Compound; Space group; Functional; Exfoliation energy by the RPA [meV/Å²]
Mg(ClO2)2; P-1; the RPA on parting layers (on PBE's orbitals, with r2SCAN+rVV10's spacing and relaxation); 12.6